Computed values

We ran r2SCAN on Au₂AgLa (space group Pmmn, no. 59) and found that its plasma frequency is 4.12 eV, its rms Fermi velocity is 5.83 ×10⁵ m/s, its resistivity times mean free path is 18.1 ×10⁻¹⁶ Ω m², its lowest plasma frequency is 3.08 eV, its highest plasma frequency is 4.83 eV and its resistivity times mean free path along best axis is 13.9 ×10⁻¹⁶ Ω m².